## Pd5B2 [C2/c, #15]
isotropic Eliashberg theory in r²SCAN results
superconducting critical temperature Tc (isotropic Migdal–Eliashberg, r2SCAN): 0.0 K

## alpha-Zr [P63/mmc]
isotropic Eliashberg theory in r²SCAN results
superconducting critical temperature Tc (isotropic Migdal–Eliashberg, r2SCAN): 1.4 K
observed: superconducting temperature 0.546 K (magnetic)

## Mo2C (dimolybdenum carbide) [P-31m, #162]
isotropic Eliashberg theory in r²SCAN results
superconducting critical temperature Tc (isotropic Migdal–Eliashberg, r2SCAN): 15.2 K
observed: Mo2C (phase not stated): superconducting temperature 2.9 K

## Sc6CN2 [C2/m, #12]
isotropic Eliashberg theory in r²SCAN results
superconducting critical temperature Tc (isotropic Migdal–Eliashberg, r2SCAN): 0.0 K

## HfZr4N5 [I4/m, #87]
isotropic Eliashberg theory in r²SCAN results
superconducting critical temperature Tc (isotropic Migdal–Eliashberg, r2SCAN): 13.0 K

## Sc2SbTe [P63/mmc, #194]
isotropic Eliashberg theory in r²SCAN results
superconducting critical temperature Tc (isotropic Migdal–Eliashberg, r2SCAN): 0.0 K

## ScNiIn [Pmma]
isotropic Eliashberg theory in r²SCAN results
superconducting critical temperature Tc (isotropic Migdal–Eliashberg, r2SCAN): 1.4 K

## Ca3Cu4Si4 [Immm, #71]
isotropic Eliashberg theory in r²SCAN results
superconducting critical temperature Tc (isotropic Migdal–Eliashberg, r2SCAN): 0.5 K